Simulation summary

r2SCAN+rVV10 gives the reaction [C6H4N3]* + HfCp(NMe2)3 → NMe2* + [C6H4N3]Hf(C5H5)(NMe2)2 (HfCp(NMe2)3 = (cyclopentadienyl)tris(dimethylamido)hafnium) at a full inhibitor layer of benzotriazole (bound by benzotriazole + OH* → C6H4N3* + H2O; 2.1 per nm²), less one molecule per cell, on amorphous SiO<sub>2</sub> surface bearing 4.1 OH groups per nm² (surface cell area 1.45 nm²) (remark: not checked against measurements; an unconfirmed saddle; one patch of a glass that a learned potential made; the reference layer relaxed to a lower form; the slab has a lower form) a transition-state energy (relative to the separated reactants) of -0.29 eV and an activation barrier (from the adsorbed state) of 0.67 eV.